Simulation summary

Li2SnF6 (lithium hexafluorostannate) (space group P321, #150), +2% biaxial strain in the (10-10) plane, other dimensions held / r2SCAN / mean NN distance 1.971 Å / minimum distance from Sn to its nearest neighbors 1.972 Å / longest Sn–neighbour distance in the first coordination sphere 1.982 Å
In2AlP3 (space group C2/m, #12), +2.25% biaxial strain in the (001) plane, other dimensions held / r2SCAN / mean NN distance 2.529 Å / minimum distance from P to its nearest neighbors 2.272 Å / longest P–neighbour distance in the first coordination sphere 2.832 Å
InGaN2 (space group P-3m1), on the lattice of InAlN2 / PBEsol / mean NN distance 2.058 Å / mean distance d_avg of the 5 nearest atoms from the Ga site 2.093 Å
CrTiSiC3 (space group P3m1, #156), on the lattice of WTiSiC3 / r2SCAN / mean NN distance 1.955 Å / mean distance d_avg of the 4 nearest atoms from the Cr site 1.985 Å
CsMnSb (space group P4/nmm, #129), on the lattice of RbMnSb / PBEsol / mean NN distance 3.009 Å / mean distance d_avg of the 18 nearest atoms from the Cs site 4.041 Å
K2Au2TiSe4 (space group C222, #21), on the lattice of K2Ag2TiSe4 / HSE06 / mean NN distance 2.709 Å / mean distance d_avg of the 4 nearest atoms from the Au site 2.638 Å
wurtzite CdSe (space group P63mc), +2.25% shear strain between [0001] and [11-20] / HSE06 / mean NN distance 2.657 Å / minimum distance from Se to its nearest neighbors 2.657 Å / longest Se–neighbour distance in the first coordination sphere 2.665 Å
C10H10F6ClN2P (space group C2/m, #12), +4.5% shear strain between [100] and [010] / HSE06+D3 / mean NN distance 1.251 Å / minimum distance from P to its nearest neighbors 1.614 Å / longest P–neighbour distance in the first coordination sphere 1.615 Å
Fe2Pt (space group Fd-3m, #227), spins tetrahedral / PBEsol / mean NN distance 2.489 Å
Mn2Pt3Zn (space group P-3m1), on the lattice of Mn2Co3Zn / r2SCAN / mean NN distance 2.479 Å / average distance from the Pt site to its first coordination shell 2.616 Å
cubic antiperovskite Sr3SnO, +1.5% shear strain between [110] and [001] / r2SCAN / mean NN distance 2.786 Å / minimum distance from Sn to its nearest neighbors 3.624 Å / longest Sn–neighbour distance in the first coordination sphere 3.663 Å
EuAgTeF (space group P4/nmm), +3% uniaxial strain along [110], other dimensions held / PBEsol / mean NN distance 2.698 Å / minimum distance from Te to its nearest neighbors 2.872 Å / longest Te–neighbour distance in the first coordination sphere 2.872 Å
Hf2FeAl (space group P4/mmm, #123), spins 120° spiral / PBEsol / mean NN distance 2.746 Å
Zr4AlSiC2 (space group P-6m2, #187), on the lattice of Zr4GaSiC2 / r2SCAN / mean NN distance 2.455 Å / mean distance d_avg of the 12 nearest atoms from the Al site 3.167 Å
Pt3Al (space group Pm-3m, #221), +1.6% biaxial strain in the (110) plane, other dimensions held / r2SCAN / mean NN distance 2.751 Å / minimum distance from Pt to its nearest neighbors 2.751 Å / longest Pt–neighbour distance in the first coordination sphere 2.795 Å
SrCoCuZn (space group R3m, #160), on the lattice of SrPdCuZn / r2SCAN / mean NN distance 2.625 Å / mean distance d_avg of the 6 nearest atoms from the Co site 2.553 Å